Calculated properties

crystal	symmetry	case	functional	remark	¹⁷⁷Hf isotropic hyperfine parameter a_iso [MHz]	¹⁷⁷Hf dipolar HFC A_dip (A∥ = A_iso + 2A_dip) [MHz]
monoclinic HfO2	P21/c	C on O's site next to Ca on Hf's site, charge 0, spin 1, on the O site with 3 Hf at a mean 2.08 Å, about C1 symmetry, nucleus: Hf with 6 O at 2.02 to 2.28 Å and 1 C at 2.51 Å, 2.51 Å from the atom with the most spin	hybrid DFT (HSE06)	the isotropic part lacks core polarization	45.5	4.58